DFT results

Al₂Pt₉Fe (P4/mmm, No. 123) / r²SCAN + SOC / orbital moment of Fe for a-axis magnetisation 0.049 μ_B / μ_orb of Fe (spins ∥ b) 0.057 μ_B
Au₄MnMg (P4/mmm, No. 123) / r²SCAN + SOC / Mn orbital moment for magnetization along the c axis 0.011 μ_B / orbital moment of Mn for a-axis magnetisation -0.010 μ_B
MnCoPt2 (P4/mmm) / r²SCAN + SOC / Mn orbital moment for magnetization along [110] 0.025 μ_B / Mn orbital moment for magnetization along the c axis 0.031 μ_B
FeZn₂SbO₆ (R3, No. 146) / r²SCAN + SOC / Fe orbital moment for magnetization along [−0.04 1 0.01] 0.016 μ_B / Fe orbital moment for magnetization along [1 0.52 0.16] 0.015 μ_B
FeNi2Rh3 (Cmmm) / r²SCAN + SOC / Fe orbital moment for magnetization along the c axis 0.055 μ_B / orbital moment of Fe for a-axis magnetisation 0.064 μ_B
GaCuCo₂Sc₄ (R3̄m, No. 166) / r²SCAN + SOC / Ga orbital moment for magnetization along the c axis -0.002 μ_B / orbital moment of Ga for a-axis magnetisation -0.001 μ_B
C5H9Br4FeN2 (P21) / r²SCAN + SOC / Fe orbital moment for magnetization along [−0.60 0 1] 0.064 μ_B / Fe orbital moment for magnetization along [1 0 0.64] 0.063 μ_B
FeCo2InC (P4/mmm) / r²SCAN + SOC / Fe orbital moment for magnetization along the c axis 0.064 μ_B / Co orbital moment for magnetization along the c axis 0.029 μ_B / In orbital moment for magnetization along the c axis -0.002 μ_B / orbital moment of Fe for a-axis magnetisation 0.025 μ_B / orbital moment of In for a-axis magnetisation -0.002 μ_B
Ni9PdAl2 (P4/mmm) / r²SCAN + SOC / Pd orbital moment for magnetization along the c axis 0.028 μ_B
RuMn₅V₆ (Immm, No. 71) / r²SCAN + SOC / Ru orbital moment for magnetization along the c axis 0.034 μ_B / orbital moment of Ru for a-axis magnetisation 0.034 μ_B
FeRh4Pt5 (Pmmm) / r²SCAN + SOC / μ_orb of Fe (spins ∥ b) 0.075 μ_B / Fe orbital moment for magnetization along the c axis 0.098 μ_B
FeMn₃Sc₂ (Cmcm, No. 63) / r²SCAN + SOC / orbital moment of Fe for a-axis magnetisation 0.044 μ_B / Fe orbital moment for magnetization along the c axis 0.046 μ_B